Simulation summary

PBEsol gives the (110) surface of VNiGe (space group P21/m) (11.3 Å film) a γ_surf of 2.32 J/m2.